Simulation summary

r²SCAN predicts that an isolated 1.14 nm thick (100) slab of cubic Rh in Fm-3m, no. 225 (6 atomic planes, ordered array of 6.9 O adatoms per nm² on the upper surface, at 300 K, current flow in the [001] direction) (remark: not checked against measurements) has a width-normalized ballistic conductance of 21.4 G₀/nm, a G_ballistic/A of 1.45 ×10¹⁵ S/m², an area-normalized ballistic conductance relative to bulk of 0.610, a σ/σ_bulk in the constant relaxation time approximation with τ = τ_bulk of 0.353 and a ballistic conductance relative to the clean film along the same crystal direction of 0.769. B2GP-PLYP-D3(BJ)//ωB97X-D3(BJ) gives the gas-phase dissociative ionization e⁻ + AlH2(NiPr2) → AlH2 + NiPr2⁺ (rearranged) + 2 e⁻ (remark: not checked against measurements) a thermochemical threshold at 0 K of 9.05 eV. r²SCAN gives Cu segregated at the Σ7 (21-30)[0001] symmetric tilt grain boundary in hcp Ru (area per solute atom of 0.61 nm²) (remark: this method missed its lab check) a solute segregation energy to the lowest-energy site from a substitutional site in bulk Ru (negative if bound) of -0.68 eV. ωB97M-V/SMD//B3LYP-D4 predicts that the wet-etch step in which aqueous HF2⁻ and NH4⁺ together break the Si-O bond of the SiO2 model Si(OSiH3)2(OH)-OSiH3 (1 M pre-complexed etchant, +3 explicit H2O, associative route) (remark: this method missed its lab check) has a ΔG‡(25 °C, largest rise from reactants or any earlier minimum) of 56.1 kJ mol⁻¹ and a log10 k (Eyring, per bond, k in s⁻¹, 25 °C, 1 M preassociated etchant) of 3.0. PBEsol gives the (110) twin boundary in MnP-type NiSi with interstitial F (area per solute atom of 0.68 nm²) (remark: not checked against measurements) a lowest segregation energy relative to an interstitial site in bulk NiSi (negative = favored) of -0.92 eV. PBE0-D3(BJ)//ωB97X-D3(BJ) predicts that the gas-phase dissociation SiCl2(NCMe) → SiCl2 + MeCN (NCMe: acetonitrile) (remark: not checked against measurements) has a bond dissociation energy at 0 K of 0.51 eV. transition-state theory on optB88-vdW//r2SCAN+rVV10 (no better than guessing on published processes) predicts that the initial uptake of MoCl5 after the inhibitor bis(dimethylamino)dimethylsilane (100 Pa; a full layer wherever it stays) on pair of bare Mo(110) and, as its reference, amorphous SiO2 with 4.1 OH/nm² (gas-phase precursor at a pressure of 10 Pa) (remark: r2SCAN+rVV10 missed its lab check on sticking probabilities; first steps on ideal surfaces, not a film's selectivity; one patch of a glass that a learned potential made; the slab has a lower form; this approach missed its lab check on selectivity; uptake on Mo(110) is rough) has a log10(R_Mo(110)/R_SiO2) for uptake at 250 °C of 6.6. r²SCAN gives the perfect 0° (screw) dislocation in cubic Ge in Fd-3m, no. 227 (dislocation with b = 1/2⟨110⟩ lying along ⟨110⟩, lowest-lying core structure located, periodic dipole model, 20 Å between cores) (remark: not checked against measurements; the cell has little or no gap, so it may not be converged; a split core, whose energy depends on the cell; the lowest core is split in two, so its energy depends on the cell) an E_core (r_c = b) of 0.295 eV/Å and an E/L (core + elastic) of 0.740 eV/Å. ωB97M-V/SMD//B3LYP-D4 with no outer waters gives the [Cu(C2H3N)(H2O)3]⁺ cation in water (distorted tetrahedral, singlet, ligand bound by 1 N; ligand, in any protonation state: acetonitrile) an IAO charge on Cu of 0.77 e, an intrinsic atomic orbital charge on the acetonitrile ligand of 0.08 e, an IAO charge per coordinated H2O (avg.) of 0.05 e and a most positive H atomic charge (IAO) of 0.428 e. HSE06 + Boltzmann transport with a constant mean free path predicts that orthorhombic GePtSc in Pnma, no. 62 (DFT-r2SCAN optimised structure, b_0 < a_0 < c_0) (remark: the same calculation in r2SCAN missed its lab check; so anisotropic that a polycrystal's value can lie far from the mean) has an ordinary R_H (B ∥ a, B → 0, 295 K) of 3.52 ×10⁻¹⁰ m³/C, an ordinary Hall effect (OHE) coefficient in a weak b-axis magnetic field at 295 K (negative for electrons) of 2.95 ×10⁻¹⁰ m³/C, an ordinary Hall resistivity per unit field ρ_H/B at 295 K for weak B along c (negative for electron-like conduction) of 1.64 ×10⁻¹⁰ m³/C and a direction-averaged ordinary low-field Hall coefficient R_H at 295 K (negative for electrons) of 2.71 ×10⁻¹⁰ m³/C. LAK on r2SCAN geometries predicts that an O atom (of a hydroxyl; neighbours Zn at 2.09 Å (which has 4 O), In at 2.24 Å (6 O), In at 2.26 Å (6 O); H at 0.976 Å; 0.98 Å from the defect) at interstitial H (charge -1; as a hydroxyl; nearest metals Zn at 2.2 Å, Zn at 2.3 Å, In at 2.5 Å, In at 2.6 Å and In at 2.6 Å) in amorphous In-Zn oxide (In:Zn = 1:3) (remark: such values missed their lab check; a learned potential made the glass; it may ionize in a larger cell; metals trap two of the electrons, and in HSE06 such forms are almost never as stable as charge +1; includes a lasting rearrangement of the glass) has a ¹⁷O quadrupolar coupling constant C_Q of -6.37 MHz and a quadrupolar asymmetry parameter η_Q of 0.15. PBEsol gives titanium-doped Hf0.5Zr0.5O2 in the polar Pca2_1 phase, Ti on 9.38% of cation sites (at zero stress, single quasirandom Zr15Hf14Ti3O64 supercell without domain walls, tensor axes: 1 long axis, 3 along P (P = 0 in fluorite)) (remark: not checked against measurements) an elastic stiffness C11 of 274 GPa, an elastic stiffness C22 of 358 GPa, an elastic stiffness C33 of 350 GPa, an elastic stiffness C23 of 104 GPa, an elastic stiffness C13 of 63 GPa and an elastic stiffness C12 of 95 GPa. r2SCAN on r2SCAN+rVV10 geometries predicts that the reaction Si-N + HF → Si-F + H-N of one molecule with one Si-N bond in a-SiCN:H (39 at.% H, Si36N22C28H54) (one representative scissile bond of 1.73 Å making angles of 100° and 131° at N, first shells: 1 H and 3 N around the attacked Si, 3 Si around the leaving N) (remark: not checked against measurements; the glass is a bond-switching model) has an E(pre-reaction complex) − E(empty glass) − E(free molecule) of -0.44 eV. PBEsol predicts that Co on a lattice site in cubic Cu in Fm-3m, no. 225 (remark: this method missed its lab check) has a defect relaxation volume of -1.2 Å^3, a dE_f/dε for biaxial strain in the (111) plane, tension positive of 16 meV/% and a strain derivative of the defect formation energy under uniaxial tension along [100] of 2 meV/%. r2SCAN+rVV10 gives an N atom (bonded to O, and to Ru of the surface) of intact adsorbed NO on clean RuAl(110) surface (areal coverage of 1.00 per square nanometer) (remark: at best metastable, as a reacted form is lower) a N-O bond distance of 1.16 Å, a nitrogen–ruthenium bond distance to the surface of 1.76 Å and a vertical offset Δz from the highest non-H atom of the pre-adsorption surface of 2.1 Å. RPBE//r2SCAN+rVV10 predicts that the reaction HF(g) → HF(surface, split or whole) on HF-adsorbed fluorinated m-ZrO2(-111) (rearranged, with surface F, 6.0 HF/nm²) (lateral cell area of 1.33 nm²) (remark: not checked against measurements; a rebuilt layer, which a real surface needn't reach) has a mean ΔE_rxn from zero up to this coverage of -0.74 eV and an average reaction energy from 4.5 per nm² to this coverage of -0.84 eV. r2SCAN+rVV10 predicts that a Si_3≡C• defect near the interface of SiO2 on the polar faces of 4H-SiC (0.8 Å into the 4H-SiC from interface 2, the C face, (000-1), of 4H-SiC against SiO2, total charge 0, reaction: C• + H2 → C-H + H) (remark: one path at one site in one model; the same calculation in HSE06 missed its lab check) has an IS energy referenced to the separated reactants, neutral dangling bond and gas-phase H2 of 0.49 eV, an E_TS relative to neutral DB + H2(g) of 0.54 eV and a ΔE(∞), reactants and products each at infinite separation of 0.21 eV. r2SCAN with semicore states gives an In atom (bonded to 5 O at 2.03 to 2.34 Å) in amorphous In-Ga-Zn oxide (In:Ga:Zn = 3:2:1) (defect-free, quenched sample 1) (remark: such values missed their lab check, which had only other elements; a learned potential made the glass) a C_Q(¹¹⁵In) of 177 MHz. r2SCAN+rVV10 predicts that the etch step (*Si)2(*SiH)SiBr + HF(g) → (*Si)2SiBrF + *SiH2 (HF breaking the Si-Si dimer bond) on H-terminated Si(100)-(2×1) (one H per dimer atom) (periodic slab with a lateral area of 1.18 nm²) has a ZPE correction to E_a (adsorbed state → TS) of -0.13 eV, a zero-point energy difference, transition state minus isolated reactants of -0.08 eV, a change in zero-point energy upon adsorption, before reaction of 0.05 eV and a ΔZPE_rxn (separated reactants → product) of 0.04 eV. ωB97M-V//ωB97X-D3(BJ) predicts that gaseous ScH2 (name: scandium dihydride) has a scandium 4s content of the orbital vacated by vertical electron removal of 41 %, a scandium 3d content of the orbital vacated by vertical electron removal of 40 %, a fraction of the vertically ionized orbital outside the occupied free-atom shells of 19 % and an rms radius of the hole orbital for vertical ionization of 1.6 Å. PBEsol gives B2 ScAg in Pm-3m (r2SCAN structure) a ρ₀λ product (constant mean free path approximation) of 10.3 ×10⁻¹⁶ Ω m². r²SCAN predicts that an O atom (bonded to 1 In and 3 Ga; to 1 In and 2 Ga without the defect; 3.63 Å from the defect) at an O vacancy (charge +2; the missing O was bonded to 1 In, 1 Ga and 2 Zn; nearest metals Zn at 2.2 Å, Zn at 2.4 Å, In at 2.4 Å, Ga at 3.0 Å and In at 3.6 Å) in InGaZnO4 with an amorphous structure (remark: not checked against measurements; a learned potential made the glass; includes a lasting rearrangement of the glass; without the cell's charged background, about 0.2 eV higher per unit of positive charge; with the core hole its sign may differ) has an O 1s binding energy shift without final-state effects, relative to the O average in the defect-free film of 0.01 eV and an initial-state O 1s core-level binding energy shift relative to the same atom in the defect-free structure of 0.17 eV. r2SCAN+rVV10 predicts that an N atom (bonded to H, C and Si, and to Al of the surface; one of 2 alike) of intact adsorbed SiH2(NHtBu)2 on bare, unpassivated (0001) surface of the α polymorph of Al2O3 (areal coverage of 0.73 per square nanometer) (remark: partly dissociated, with a bond stretched by over 18%; a bond of the surface opens) has a N-H bond distance of 1.02 Å, a N-C bond distance of 1.50 Å, a N-Si bond distance of 2.03 Å, a nitrogen–aluminum bond distance to the surface of 1.88 Å and a vertical offset Δz from the highest non-H atom of the pre-adsorption surface of 2.3 Å. r²SCAN gives a Ga atom (neighbours O at 1.84, 1.88 and 1.89 Å; nearest metal Ga at 3.13 Å; 1.81 Å from the defect) with the most spin in its sphere at an O vacancy (charge +1; the missing O was bonded to 2 In and 2 Ga; nearest metals Ga at 1.8 Å, In at 2.5 Å, Ga at 2.6 Å, In at 2.8 Å and Ga at 3.4 Å) in amorphous In-Ga-O with In:Ga = 2:1 (remark: not checked against measurements; a learned potential made the glass; it may ionize in a larger cell; this method's Ga and In couplings were 30 to 70% too small in two measured radicals; the isotropic part lacks core polarization; this form is never the stable one in HSE06) a Fermi contact term of the ⁶⁹Ga nucleus of 2562 MHz, a principal value of A(⁶⁹Ga) with the smallest magnitude of 2492 MHz, a ⁶⁹Ga hyperfine principal value (intermediate in magnitude) of 2493 MHz and a ⁶⁹Ga hyperfine principal value (largest in magnitude) of 2699 MHz. r²SCAN gives an H interstitial near where Al2O3 meets the (0001) face of GaN (Al2O3/GaN(000-1) (N face) interface 2, 5.1 Å into the GaN, 1 N bonded at q = +1, 3 Ga bonded at q = -1) (remark: one site in one model; the same calculation in HSE06 missed its lab check) a Hubbard U of the defect level, U_eff, with q = 0 as the middle charge state of -1.68 eV. r²SCAN gives an In atom (neighbours O at 2.09, 2.16, 2.16, 2.31 and 2.57 Å; nearest metal Ga at 3.18 Å; 2.05 Å from the defect) with the most spin in its sphere at an O vacancy holding one H (charge 0; as H on metal; the missing O was bonded to 1 In, 1 Ga and 2 Zn; nearest metals In at 2.0 Å, In at 2.0 Å, Zn at 2.1 Å, Ga at 2.6 Å and Zn at 3.3 Å) in amorphous In-Ga-Zn-O (In:Ga:Zn = 1:1:2) (remark: a learned potential made the glass; it may ionize in a larger cell; this form is never the stable one in HSE06) an integrated s spin density within the atom's PAW sphere of 0.064 electrons, a p-projected spin density integrated over the atomic PAW sphere of 0.038 electrons and an on-site d spin population (PAW sphere) of 0.009 electrons. PBE0-D3(BJ)//ωB97X-D3(BJ) predicts that the gas-phase dissociation OAc → CH3CO + O (parent molecule: the neutral radical of the acetato ligand) (remark: not checked against measurements) has a bond dissociation energy at 0 K of 4.50 eV. r²SCAN gives interstitial N at the coincidence interface of tetragonal WSi2(110) with Ti-terminated TiN(111) (one solute atom per 0.71 nm², matched at 4:9 surface cells, rotated by 0.2°, TiN strained by 1.2% and 0.4%) (remark: not checked against measurements; an idealized interface, with no sites tried inside the TiN) a lowest segregation energy relative to an interstitial site in bulk WSi2 (negative = favored) of -3.96 eV. r2SCAN+rVV10 gives trisilylamine adsorbed on chlorinated monoclinic HfO2(-111), with 2.3 terminal Cl and 6.9 bridging Cl per nm² (adsorbed as the whole molecule, 0.76 per square nanometre) a closest-contact distance between adsorbate Si and surface Cl atoms not bonded to each other of 3.60 Å. HSE06 gives the W-on-S substitutional defect in suspended monolayer 2H-WS2 subjected to 2% equibiaxial tension (remark: such values missed their lab check) a (+/0) CTL above the VBM of 0.56 eV, a (+/0) CTL below the CBM of 1.32 eV, a position of the +1/0 defect transition level relative to E_vac of -5.47 eV, a (0/-) CTL above the VBM of 1.69 eV, a (0/-) CTL below the CBM of 0.18 eV and a position of the 0/-1 defect transition level relative to E_vac of -4.33 eV. r2SCAN+rVV10 predicts that (cyclopentadienyl)trimethoxohafnium adsorbed on amorphous TiO2 with 4.1 OH per nm² (1.46 nm² cell) (remark: not checked against measurements; one patch of a glass that a learned potential made) has a non-dissociative adsorption energy (negative if bound) of -2.39 eV. CCSD(T)//ωB97X-D3(BJ) predicts that gaseous MoBr (name: molybdenum monobromide) (remark: not checked against measurements; includes a large, rough spin-orbit shift) has a vertical IE of 8.12 eV and an AIE of 8.10 eV.